DFT results

CsTl2NbF8 (space group P2/m)
functional: r2SCAN with spin–orbit coupling
r²SCAN bandgap including SOC: 3.01 eV

ScCaF<sub>5</sub> (space group C2/c)
functional: r2SCAN with spin–orbit coupling
r²SCAN bandgap including SOC: 7.22 eV

ZnP2S6 (space group C2/c)
functional: r2SCAN with spin–orbit coupling
r²SCAN bandgap including SOC: 2.33 eV

CuGaHfSe3 (space group Cmcm)
functional: r2SCAN with spin–orbit coupling
r²SCAN bandgap including SOC: 0.76 eV

CoMnTiSi (space group F-43m)
functional: r2SCAN with spin–orbit coupling
r²SCAN bandgap including SOC: 0.60 eV

HfAg<sub>2</sub>Rb<sub>2</sub>Se<sub>4</sub> (space group C222)
functional: r2SCAN with spin–orbit coupling
r²SCAN bandgap including SOC: 2.13 eV

Ca<sub>4</sub>P<sub>6</sub>O<sub>19</sub> (space group P-1)
functional: r2SCAN with spin–orbit coupling
r²SCAN bandgap including SOC: 6.28 eV

Cs2YAcS4 (space group P2/m)
functional: r2SCAN with spin–orbit coupling
r²SCAN bandgap including SOC: 2.60 eV